Calculated properties

Q: What does r2SCAN give for B at the symmetric Σ9 (221)[1-10] tilt GB in Cu (fcc) (interstitial, 1.3 solute atoms per nm²)?
A: The nearest-neighbor B-Cu distance (shortest) is 2.02 angstrom, the B solute Bader net charge is -0.34 e and the grain boundary expansion relative to the clean boundary, measured along the boundary normal is 0.06 angstrom.